Simulation summary

With r2SCAN-D4//ωB97X-D3(BJ), we obtain for the gas-phase dissociative ionization e⁻ + n-C3F7OCF=CF2 → CF3CF2CFOCFCF2⁺ + F + 2 e⁻ (parent molecule: perfluoro(propyl vinyl ether)) an E_th (thermochemical, 0 K) of 12.96 eV.

Calculations on the aqueous cleavage of the Hf-O bond of Hf(OH)3-OY(OH)2(H2O) (a cluster model of doped or mixed HfO2) by F⁻ (1 M etchant, 3 more waters treated explicitly, bond from the metal to the incoming group forms first) with PBE0-D3(BJ)/SMD//B3LYP-D4 (remark: this method missed its lab check; the change with temperature is unreliable; the metal has fewer neighbors than in many solids, so may react far more easily than its film; the metal may hold too few waters; ωB97M-V's barriers on metals are below measured ones; forms with a further bridge, which can be much lower, were left out) yield a log10(k_Eyring/s⁻¹) per bond at 80 °C with 1 mol/L etchant of 5.3.